A (001) slab of iron monoboride (FeB) (space group Cmcm) (8.9-Å-thick slab) was studied in GGA-PBEsol, where its electronic density of states near the Fermi level (within about 0.2 eV) equals 0.794 states/eV per atom, its spin polarization P close to the Fermi level equals -55.49 % and its largest on-site spin moment equals 1.694 μB.
Ta incorporated on the Nb sublattice in niobium disilicide (NbSi2) (space group P3_112) (1 out of 9) was studied in rSCAN, where its electronic density of states near the Fermi level (within about 0.4 eV) equals 0.300 states/eV per atom.